Task: estimate the DFT-r2SCAN result for ZnBeSe2 (space group Pmc21).
Answer: maximum Pockels coefficient r_max 1.22 pm/V, max. electro-optic FOM (n³r) 18.1 pm/V and maximum n³r/ε with ε along the applied field 2.06 pm/V

Task: estimate the r2SCAN and r2SCAN+rVV10 result for HgCd₄S₅ (space group R3m).
Answer: maximum Pockels coefficient r_max 7.35 pm/V, max. electro-optic FOM (n³r) 115 pm/V and maximum n³r/ε with ε along the applied field 10.3 pm/V